formula  symmetry  case  theory  remark  volume [A^3/atom]
CsRbK2ZnAs2  #160  -  DFT (r2SCAN)  -  40.3
HfTa2N  #129  -  PET-OMat-S (machine-learned potential)  -  15.2
MgZn2O3  #156  ε_biax = +1.5% in the (0001) plane  PET-OMat-S+D3(BJ) (machine-learned potential)  -  12.3
V4MoAl  #123  -  OFR2  -  13.7
Cd5Se4Te  R3m  -  PET-OMAD-S (machine-learned potential)  -  29.3
Cu2HgSiSeTe3  Cm  -  AM05  -  26.8
Ag2Au  #139  ε_biax = +3% in the (001) plane  MACE-MPA-0 (machine-learned potential)  -  18.2
V2MoCr  #216  -  hybrid DFT (HSE06)  -  13.0
Mo2AlC MAX phase  -  -  PET-MAD-S 1.6 (machine-learned potential)  -  13.4
InAl2P2As  #119  -  r2SCAN+D4  -  22.7
LiZn2AlSe4  #82  -  PET-MAD-S 1.6 (machine-learned potential)  -  22.7
CoSi (cobalt monosilicide)  #62  -  HISS  -  10.9
Mn3Zn2Al  #65  -  DFT (PBEsol)  -  12.7
Cu3O  #162  -  r2SCAN-L  -  10.9
Y2Cu3Ga  #8  -  DFT (PBEsol)  -  17.7
GaAl2Sb3  #119  0.5 GPa  DFT (r2SCAN)  -  29.1
La2Sc  #63  -  MACE-MPA-0 (machine-learned potential)  -  33.0
ordered CdSe0.2Te0.8  #160  -  Stillinger-Weber (force field)  -  32.7
Ta2Li  P21/m  at 10 GPa  DFT (PBEsol)  -  15.6
SrBe2P2  #164  -  MS2  -  17.3
Lu5YO9  #156  -  PET-OMAD-S+D3(BJ) (machine-learned potential)  doubtful: it relaxed to a cell whose proportions differ from the given one's by over 8%  12.1
Pb3W2N6  #139  -  DFT (PBEsol)  -  15.1
Hf4SnPbAs6  #121  ε_biax = +0.8% in the (100) plane  SevenNet-l3i5 (machine-learned potential)  -  20.5
K2TlInO4  #10  -  r2SCAN+D3(BJ)-ATM  -  15.0